First-principles data

detailed balance with unit sticking on r2SCAN+rVV10//rev-vdW-DF2 gives cyclo[CH(SiH3)CHCHCHCH] adsorbed on Mo/Si-terminated tetragonal MoSi2(110) (remark: the same calculation in rev-vdW-DF2 missed its lab check on binding energies; some starts fell apart, so it may be short-lived) a log10 k_des (s⁻¹) at 200 °C of -8.1, a log10 k_des (s⁻¹) at 300 °C of -3.3 and a log10 k_des (s⁻¹) at 400 °C of 0.1.
detailed balance with unit sticking on rev-vdW-DF2 predicts that HF adsorbed on Al-terminated D023-ZrAl3(110) (remark: this method missed its lab check on binding energies; some starts fell apart, so it may be short-lived) has a log10 k_des (s⁻¹) at 200 °C of 11.5, a log10 k_des (s⁻¹) at 300 °C of 11.9 and a log10 k_des (s⁻¹) at 400 °C of 12.2.
detailed balance with unit sticking on r2SCAN+rVV10//rev-vdW-DF2 predicts that SiCl3N(C(CH3)(NCH(CH3)2))(CH(CH3)2) adsorbed on Ni/Si-terminated NiSi(010) (axes b < a < c) (remark: the same calculation in rev-vdW-DF2 missed its lab check on binding energies; a lower, chelated state may have been missed) has a log10 k_des (s⁻¹) at 200 °C of 2.7, a log10 k_des (s⁻¹) at 300 °C of 5.7 and a log10 k_des (s⁻¹) at 400 °C of 7.8.